Simulation summary

[PBE against the same mixture] Na2SO3 (sodium sulfite) [P-3], compare: mixture: formation energy from competing phases (GGA-PBE) = 49 meV atom⁻¹
[PBE against the same mixture] Ti7Ni16Si6 [Fm-3m], compare: mixture: formation energy from competing phases (GGA-PBE) = 42 meV atom⁻¹
[PBE against the same mixture] K3Au4 [R-3m], compare: mixture: formation energy from competing phases (GGA-PBE) = 19 meV atom⁻¹
[PBE against the same mixture] BeB2C2 [Pmmn], compare: mixture: formation energy from competing phases (GGA-PBE) = 23 meV atom⁻¹
[PBE against the same mixture] Cs2Mn3Te4 [Ibam], compare: mixture: formation energy from competing phases (GGA-PBE) = -89 meV atom⁻¹
[PBE against the same mixture] CaNi5Si3 [Cmcm], compare: mixture: formation energy from competing phases (GGA-PBE) = -16 meV atom⁻¹
[PBE against the same mixture] delafossite-type NdCuO2, compare: mixture: formation energy from competing phases (GGA-PBE) = -8 meV atom⁻¹
[PBE against the same mixture] TaNCl [Pmmn], compare: mixture: formation energy from competing phases (GGA-PBE) = 49 meV atom⁻¹
[PBE against the same mixture] TmRu3B2 [P6/mmm], compare: mixture: formation energy from competing phases (GGA-PBE) = 8 meV atom⁻¹
[PBE against the same mixture] U2ONS2 [P-4m2], compare: mixture: formation energy from competing phases (GGA-PBE) = 11 meV atom⁻¹
[PBE against the same mixture] AgHgAsTe3 [Cc], compare: mixture: formation energy from competing phases (GGA-PBE) = 21 meV atom⁻¹
[PBE against the same mixture] Sr5Sm2O8 [P-3m1], compare: mixture: formation energy from competing phases (GGA-PBE) = 74 meV atom⁻¹
[PBE against the same mixture] BiCuSeCl2 [Pnma], compare: mixture: formation energy from competing phases (GGA-PBE) = 48 meV atom⁻¹
[PBE against the same mixture] CrOCl (chromium(III) oxychloride) [Pmmn], compare: mixture: formation energy from competing phases (GGA-PBE) = 24 meV atom⁻¹
[PBE against the same mixture] K3O(N3) [P4/mbm], compare: mixture: formation energy from competing phases (GGA-PBE) = 5 meV atom⁻¹
[PBE against the same mixture] Ti2FeRh5B2 [P4/mbm], compare: mixture: formation energy from competing phases (GGA-PBE) = 63 meV atom⁻¹